Simulation summary

compound & symmetry & system & observed & theory & remark & result \\
\hline
rhombohedral NbKO3 & R3m, no. 160 & - & NbKO3 (perovskite, Amm2): static permittivity 700 (298 K) & GGA-PBE & - & static k value 28 \\
beta-WSi2 & - & +2.4% biaxial strain in the (0001) plane & WSi2 (hexagonal, P6222): band gap 0.4 eV (film, thermal gap from intrinsic region above 800 K, metastable phase, sheet resistivity vs temperature) & HSEsol & - & calculated energy band gap 0.4 eV \\
ordered GaP0.25As0.5Sb0.25 & Pmm2, no. 25 & - & - & GGA-PBEsol & - & unit-cell parameter a 4.046 angstrom; lattice parameter b 8.104 angstrom; lattice constant c 5.689 angstrom; crystal density 5.177 g/cm^3; mean nearest-neighbour (NN) spacing 2.428 angstrom \\
Zn2HfSnO6 & R3 & - & - & SevenNet-l3i5 (machine-learned potential) & without LO-TO splitting & maximum zone-center phonon frequency (no LO-TO splitting) 698 cm^-1 \\
AgAu2 & Immm & - & - & GGA-PBEsol & - & wavenumber of the lowest-lying optical phonon at the Brillouin zone centre (negative if imaginary) 69.64 cm^-1 \\
ordered ScIn0.5Ga0.5O3 & R-3, no. 148 & R-3 order with 0% unlike pairs & - & GGA-PBEsol & - & total-energy difference E − E(ordered R3) 7.659 meV atom⁻¹ \\
SnAgNaBaSe4 & C2, no. 5 & at 4 GPa & - & PBEsol0 & - & calculated energy band gap 2.2 eV \\
Ni3Ru3MoTi & P4mm, no. 99 & - & - & vdW-DF2 & - & N(E) within ~0.2 eV of E_F 0.908 states/eV per atom \\
Ni2PtPd & Pmm2, no. 25 & - & - & r²SCAN & - & N(E) within ~0.2 eV of E_F 1.269 states/eV per atom; mean Fermi velocity ⟨v_F⟩ 2.581 10⁵ m/s; degree of spin polarisation around E_F -79.44 %; maximum site-projected spin moment 0.910 μ_B \\
ordered AlAs0.4Sb0.6 & I-4m2, no. 119 & +1% biaxial strain in the (001) plane & - & HSE & - & calculated energy band gap 1.5 eV \\
Sr2SiCO6 & R32, no. 155 & +2% biaxial strain in the (0001) plane & - & PET-OMat-S (machine-learned potential) & - & atomic volume 16 Å³ per atom \\
Ge2Sb2Te5 & Cm & +1% biaxial strain in the (001) plane & - & GGA-PBE & - & atomic volume 33 Å³ per atom \\
Fe7Pt8Ni & Cmmm & - & - & MACE-MPA-0 (machine-learned potential) & - & K_0 204 GPa \\
InY2N3 & P-3m1, no. 164 & - & - & PET-OMat-S+D3(BJ) (machine-learned potential) & - & modulus of rigidity (Hill average) 94.63 GPa; VRH Young's modulus 238.1 GPa; stiffness matrix element C11 312.8 GPa; stiffness matrix element C12 102.1 GPa; stiffness matrix element C13 89.22 GPa; stiffness matrix element C33 291.0 GPa \\
Cd3SeTe2 & P-3m1, no. 164 & at 4.5 GPa & - & GGA-PBE & - & calculated energy band gap 0.0 eV \\
ordered W0.125Mo0.875N & P3m1, no. 156 & - & - & revTPSS & - & atomic volume 10 Å³ per atom \\